4H-SiC, B on the Si site (BSi), 4H polytype, charge 0, spin 1/2, on the hexagonal site of Si, about Cs symmetry, nucleus: C with 4 Si at 1.88 to 1.89 Å, 2.96 Å from the atom with the most spin by DD-PBE0 on HSE06 geometries → isotropic ¹³C hyperfine coupling a 10.2 MHz, axial ¹³C hyperfine coupling b (A∥ = a + 2b) 4.54 MHz, net spin on the atom (in its Voronoi cell) 0.041 electrons